DFT results

| Crystal | Symmetry | Case | observed | Functional | Remark | Result |
|---|---|---|---|---|---|---|
| LuYAl2O6 | R32, rhombohedral | - | - | PBE | - | me* 0.63 m₀ |
| Mg2VO4 | Fd-3m, cubic | non-spin-polarized | - | LAK | doubtful: the average over energy may be far from the value at the Fermi level itself, and can even change the other way | average DOS within approximately ±0.4 eV of the Fermi level 0.737 states/eV per atom |
| CdHgSTe | R3m, rhombohedral | biaxially strained by -1.5% in the (0001) plane | - | PBE | - | lattice constant a 4.396 angstrom; unit cell dimension c 22.11 angstrom; density 6.365 g cm⁻³; mean distance to the closest neighbouring atom 2.636 angstrom; shortest S–neighbor distance in the first coordination shell 2.543 angstrom; longest S–neighbour distance in the first coordination sphere 2.661 angstrom |
| TaCd2 | Cmmm | - | - | PBEsol | - | average volume per atom 18.8 Å³ per atom |
| Ti3PtSi4 | Pm, monoclinic | biaxially strained by +2% in the (001) plane | - | PBEsol | - | average DOS within approximately ±0.2 eV of the Fermi level 0.682 states/eV per atom; E_strain 6.410 meV per atom; average of the two in-plane principal stresses (tension taken as positive) 3.464 GPa |
| PbSi4CGe4 | Imm2 | - | - | PBE | - | average volume per atom 21.2 Å³ per atom |
| Y3ScNi4Sb4 | P-43m, cubic | - | - | MACE-MPA-0 (machine-learned potential) | - | shear modulus (VRH average) 57.17 GPa; VRH-averaged elastic modulus E 143.7 GPa; elastic modulus C11 184.2 GPa; elastic modulus C12 55.70 GPa; elastic modulus C44 52.88 GPa; νH 0.257 |
| L12 LaPb3 | Pm-3m, cubic | biaxially strained by -1% in the (001) plane | - | r²SCAN+SOC | doubtful | average Fermi velocity 4.330 10⁵ m/s |
| Mg3P2 | P-3m1 | -1% biaxial strain in the (0001) plane | unstrained Mg3P2 (Ia-3): band gap 1.6 eV (approximate value) | PBE0@PBE | - | calculated direct band gap 3.405 eV |
| ordered Hf0.25Zr0.75O2 | R-3m, rhombohedral | - | - | MACE-MPA-0 (machine-learned potential) | - | ΔEf -3.50 eV per atom |
| In2B5AlN8 | P3m1, trigonal | biaxially strained by +1% in the (0001) plane | - | PBE | - | ε⊥ (normal to the (0001) plane) -0.348 % |
| InGa3N3As | P3m1, trigonal | - | - | GFN1-xTB (tight binding) | without LO-TO splitting | ω_max(Γ) 472 cm^-1 |